Computed values

HSE06 gives trigonal Nb₃AlCN (P3̄m1) (remark: doubtful: it includes the strain energy of another functional's geometry) an energy of formation of -0.78 eV per atom. RS-DDH predicts that rhombohedral Pb₃SnO₆ (R3̄) (uniaxial ε_[112̄0] = +2%, ε_⊥ = 0) has a calculated band gap of 1.70 eV. MACE-MPA-0 (machine-learned potential) predicts that monoclinic Ag₄SrPbO₄ (C2) has an elastic Debye temperature of 159.4 K. PET-OMat-S (machine-learned potential) gives hexagonal RbZnSb (P6̄m2) (remark: without LO-TO splitting) a top optical phonon of 188 cm⁻¹. r2SCAN predicts that rhombohedral TiNbCN (R3̄m) has a resistivity from phonons at 300 K (in the basal plane) of 25.00 μΩ cm, a resistivity from phonons at 300 K (along c) of 57.24 μΩ cm, an electron-phonon coupling constant λ of 0.780 and an electrons' mean free path at 300 K of 4.089 nm. PET-OMAD-S (machine-learned potential) predicts that tetragonal BaCaW₂O₈ (I4̄) has a bulk modulus of 69 GPa. PBEsol gives monoclinic Rb₂Zn₂OSe₂ (C2/m) ([100] axis strained uniaxially by -1%) (remark: without LO-TO splitting) a top optical phonon of 649 cm⁻¹. PET-OMat-S (machine-learned potential) gives cubic NiCuZnAl (F4̄3m) a volume of 12.5 Å³ per atom. PET-MAD-S 1.6 (machine-learned potential) predicts that tetragonal Mg₂CdO₃ (P4₂/mmc) has a volume of 16.3 Å³ per atom. r2SCAN+D3(BJ) predicts that K2TeO3 (P321) has a lowest optical phonon at the zone centre (negative if imaginary) of 73.24 cm⁻¹, a mean electronic relative permittivity of 2.747, a long-wavelength refractive index (mean over directions) of 1.657 and a birefringence (extraordinary less ordinary index) of -0.058. PET-OMAD-S (machine-learned potential) gives Nb2MoRh (Fm-3m) a lowest optical phonon at the zone centre (negative if imaginary) of 151.7 cm⁻¹. HISS+SOC gives cubic Ba₂LuPO₆ (Fm3̄m) a volume of 12.4 Å³ per atom.